Simulation summary

LDA gives Ru$_4$WB$_7$ (P$\bar{6}$m2) an absorption length at 30.4 nm (TDDFT) of 23.7 nm, an absorption length at 58.4 nm (TDDFT) of 5.2 nm, a R(30.4 nm) from TDDFT of 0.95 % and a R(58.4 nm) from TDDFT of 37.7 %.
HSE06 gives AlSr$_2$AsO$_6$ (Fm$\bar{3}$m) a formation enthalpy of -2.51 eV atom⁻¹.
anisotropic Eliashberg theory in r2SCAN predicts that PdRe$_3$ (P6$_3$/mmc) has an anisotropic Migdal–Eliashberg critical temperature T$_c$ calculated with r²SCAN of 0.2 K.
r²SCAN predicts that GaIrLi (P6$_3$/mmc) has a ⟨ε$_2$^inter⟩ (λ = 800–2500 nm) of 22.4, a volume-normalized absorption cross-section of a small spherical particle in water, averaged over λ = 700–1350 nm of 6.1 μm² per μm³ and a volume-normalized absorption cross-section of a small spherical particle in water, averaged over λ = 400–700 nm of 21.9 μm² per μm³.
HSE06+D3 gives Ca$_2$PoI$_2$ (R$\bar{3}$m) a total magnetic moment per atom of 0.00 μ_B/atom.
r²SCAN predicts that Pb$_2$Li$_2$Te$_3$ (R$\bar{3}$m) has a V/N of 30.0 Å³ per atom.
GGA-PBEsol gives NiAs-type lanthanum monoiodide a phonon-limited electrical resistivity at 77 K from the Ziman formula of 5.41 micro-ohm cm, a temperature coefficient of the phonon-limited resistivity at 300 K of 0.34 % per K, a Drude relaxation time at 300 K of 20.6 fs and a PBEsol plasma energy of 3.02 eV.
HSE06 predicts that CuNaSe (P4/nmm) has a calculated minimum direct energy gap of 1.19 eV, a density of 4.80 g/cm^3 and an energy above the lowest-energy combination of other phases of 10 meV atom⁻¹.